## β-Si3N4, pair made of carbon incorporated on the nitrogen sublattice and interstitial oxygen (C(N)–O(i)), charge 0, spin 1/2, on the N site with 3 Si at a mean 1.74 Å, about Cs symmetry, nucleus: N with 3 Si at 1.73 to 1.75 Å, 3.38 Å from the atom with the most spin, mean of 2 alike
DD-PBE0 on HSE06 geometries results
isotropic ¹⁴N hyperfine coupling a: 5.07 MHz
axial ¹⁴N hyperfine coupling b (A∥ = a + 2b): 0.90 MHz
quadrupole coupling eQVzz/h of ¹⁴N: -2.38 MHz
net spin on the atom (in its Voronoi cell): 0.016 electrons

## AlN, pair made of interstitial hydrogen and the nitrogen self-interstitial (H(i)–N(i)), charge -1, spin 1/2, about Cs symmetry, nucleus: N with 4 Al at 1.76 to 1.94 Å and 1 N at 2.00 Å, part of the defect and with the most spin
DD-PBE0 on HSE06 geometries results
remark: this charge is never the stable one
isotropic ¹⁴N hyperfine coupling a: 29.9 MHz
axial ¹⁴N hyperfine coupling b (A∥ = a + 2b): 32.4 MHz
quadrupole coupling eQVzz/h of ¹⁴N: 3.45 MHz
net spin on the atom (in its Voronoi cell): 0.574 electrons